DFT results

compound; space group; case; functional; remark; surface formation energy [J m-2]
hexagonal cerium palladium antimonide (CePdSb); P63/mmc, no. 194; (11-20) facet, 4.6-Å-thick slab; PET-OMat-S (machine-learned potential); -; 0.69
orthorhombic intermetallic Au2Ag; Cmcm, no. 63; (100) facet, 8.2-Å-thick slab; WC; doubtful: it includes the strain energy of another functional's geometry; 1.31